DFT results

r²SCAN+D3(BJ) run on Al2 Hg1 Po4 (I-4, #82), neutral aluminum vacancy (site 1 of 2), 35-atom supercell, referenced to the pure elements (remark: doubtful: it includes the strain energy of another functional's geometry) finished: formation energy E_f = 2.39 eV
SOGGA11 run on Pd3ZnO6 (Cmmm), neutral Pd vacancy (4-fold site), 40-atom cell (remark: doubtful) finished: total spin magnetic moment of the cell = 0.459 μB, highest spin magnetic moment among all atomic sites = 0.186 μB
PBEsol run on Bi1 C2 Ge1 Ti4 (P-6m2, #187), (11-20) surface, 7.9 Å thick layer (remark: doubtful) finished: electronic density of states near the Fermi level (within about 0.2 eV) = 0.619 states/eV per atom
HSE06 run on Ta5CN4 (P-6m2), B substituting for N (site 2 of 2), 1 in 16 finished: electronic density of states near the Fermi level (within about 0.4 eV) = 0.328 states/eV per atom
HISS run on Mo2 Nb1 Se2 Te4 (P3m1, #156), iodine substitutional on tellurium (site 3 of 4), 1 out of 16 (remark: doubtful: the cells may differ in a second way, such as a distortion that only some of them made, so their differences needn't come from the stated change) finished: electronic density of states near the Fermi level (within about 0.4 eV) = 0.286 states/eV per atom
r2SCAN run on In3 Sc12 Sn1 (P4/mmm, #123) finished: lattice parameter along the a axis = 4.523 Å, unit-cell parameter c = 18.08 Å
HSE06 run on BaSn2Te3 (P-1), (010) surface, 20.9 Å film finished: E_vac − E_VBM = 5.47 eV
B3PW91 run on fergusonite LaNbO4 (C2/c), Ru substituting for Nb, 12.5% Ru finished: computed energy gap between occupied and unoccupied states = 2.333 eV, total spin magnetic moment of the cell = 1 μB, highest spin magnetic moment among all atomic sites = 0.669 μB
PET-MAD-S 1.6 (machine-learned potential) run on Cu8Se (I4/mmm) finished: ΔE_f = 0.05 eV atom⁻¹
HSE06 run on Fe4 Sc1 Si2 (P42/mnm, #136), neutral iron vacancy, 28-atom supercell, referenced to the pure elements (remark: doubtful: it includes the strain energy of another functional's geometry) finished: formation energy E_f = 0.79 eV
r2SCAN run on HfIrAl2 (Cmcm), Ni substituting for Ir, 1 in 8 finished: lattice parameter along the a axis = 4.125 Å, b-axis lattice constant = 9.578 Å, unit-cell parameter c = 6.716 Å, mean distance between the dopant and its 9 nearest neighbours = 2.594 Å, change in cell volume per atom = -1.143 %
r²SCAN-L run on Mg1 Mo2 Si2 (P4/mbm, #127) finished: electronic density of states near the Fermi level (within about 0.4 eV) = 0.222 states/eV per atom